Computed values

crystal & symmetry & case & functional & remark & spring constant along the Al–As axis for each of the 4 nearest As atoms [eV/Å²] \\
\hline
zinc-blende InAs & F-43m & Al on In's site, neutral & DFT (r2SCAN) & the host's gap nearly or wholly closes in this functional & 4.9 \\